Task: estimate the PBEsol ΔSCF on r2SCAN+rVV10 geometries result for a surface Rh atom (bonded to 9 Rh, and to W of the adsorbate; level with the adsorbate-free surface's top heavy atom) beside reacted W(CO)6 (split into C4O4W (on Rh) and 2 × CO (on Rh)) on clean Rh(111) surface (coverage 1.01 per nm²) (remark: its lab check passed, but had no case like this; other products may be lower).
Answer: core-level Rh 3d5/2 binding energy (from the Fermi level, calibrated to one measured line) 307.09 eV and core-level Rh 3d5/2 binding-energy shift (relative to the substrate's own line) -0.12 eV